Computed values

PBEsol predicts that Fr₃HCl₂ (P3̄m1) has a m_e* of 0.42 m_e.
LDA gives C₄H₆N₄O₃S₂ (P1̄) a m_e* of 3.10 m_e.
WC predicts that LaCuF₄ (P4/mmm) has a m_e* of 0.59 m_e.
LDA predicts that C₇H₇ClO₄ (P1̄) (remark: doubtful) has a m_e* of 7.23 m_e.
r2SCAN-L gives La₂AgAuO₄ (P1̄) (uniaxial strain ∥ [010]: -1%) a m_e* of 0.65 m_e.
PBEsol gives Al₂GeSe (I4̄2d) ((001) biaxial strain, ε_∥ = -2.4%, ε_⊥ = 0) a m_e* of 0.31 m_e.
OFR2 gives Sc3GaAlSb5 (Imm2) a m_e* of 0.30 m_e.
mTASK gives post-aragonite SrCO₃ (Pmmn) (remark: doubtful) a m_e* of 2.50 m_e.